At the HSE06 level, Cu substituting for Zn in BeZnS2 [I-42d] (1 in 8) (remark: doubtful) shows a net magnetic moment of the simulation cell (spin only) of 1 μB.
At the HSE06 level, LuNOV [#123] shows a calculated widest gap in the density of states around E_F of 1.957 eV, a calculated highest occupied to lowest unoccupied eigenvalue gap of 1.957 eV and a largest atomic spin magnetic moment of 2.503 μB.
At the GGA-PBEsol level, the (1 1 0) surface of Co₂ScTi [#123] (thickness t = 8.4 Å) shows a surface energy γ of 1.86 J/m2.
At the r²SCAN+rVV10+SOC level, the (010) surface of IrGaAl4 [I41/amd] (10.5 Å film) (remark: doubtful: it includes the strain energy of another functional's geometry) shows a surface energy γ of 1.60 J/m2.
According to GGA-PBEsol, the (0 1 0) surface of Cu₂S₅Sr₂U [#12] (thickness t = 5.9 Å) has an average nearest-neighbor distance of 2.416 angstrom, a height difference between the highest and lowest nuclei in the film of 4.397 angstrom and a minimum interatomic distance of 2.143 angstrom.
At the r²SCAN+SOC level, a neutral Pt-on-Si antisite (site 2 of 3) in Ca2RuPt3Si4 [P-4m2] (30-atom cell) shows an average DOS within approximately ±0.4 eV of the Fermi level of 0.373 states/eV per atom.
According to r²SCAN, a neutral Mg vacancy defect (Vac_Mg) (14-fold site) in Ag₅Mg₆Sn [#12] (24-atom supercell) has an average DOS within approximately ±0.4 eV of the Fermi level of 0.291 states/eV per atom.
According to TASK, a neutral Al vacancy (site 2 of 4) in InGaAl4P6 [P3m1] (36-atom cell) has a net magnetic moment of the simulation cell (spin only) of 3 μB and a largest atomic spin magnetic moment of 0.333 μB.
According to v2-sregTM, the (10-10) surface of Mg3PtAl3Ge2 [P-62m] (5.8 Å film) has a work function φ of 4.17 eV.
According to r²SCAN, a Bi dopant on a Sn site (Bi_Sn) (site 5 of 5) in ordered Si₀.₅Sn₀.₅ [#8] (1 of 15 replaced) has an a-axis lattice constant of 7.436 angstrom, a b-axis lattice constant of 4.289 angstrom, a c of 17.47 angstrom, an avg. dopant–NN distance (4 neighbors) of 2.793 angstrom and a relative change in volume per atom of 1.585 %.
At the r²SCAN level, an As dopant on a P site (As_P) in F₃O₄PSn₃ [#146] (1 of 4 replaced) (remark: doubtful) shows a substitution energy E_sub of 3.97 eV.
According to HSE06, the (101̄0) surface of hexagonal perovskite Cl₃CsV (thickness t = 12.4 Å) (remark: not the ground state) has a calculated E_gap of 3.29 eV.
At the PET-OMat-S (machine-learned potential) level, the (0 0 1) surface of AsPd₈Zn₂ [#71] (thickness t = 13.2 Å) shows a surface energy γ of 1.20 J/m2.
According to HLE17, a Hg dopant on an Ag site (Hg_Ag) in AgCs₄I₃ [#65] (1 of 4 replaced) has a net magnetic moment of the simulation cell (spin only) of 1.021 μB and a largest atomic spin magnetic moment of 0.095 μB.
According to r²SCAN, the (1 0 0) surface of InMg₂SnSr [#107] (thickness t = 11.7 Å) has a calculated E_gap of 0.00 eV.
At the r²SCAN+rVV10 level, AlMgPt [#62] shows an average DOS within approximately ±0.4 eV of the Fermi level of 0.327 states/eV per atom.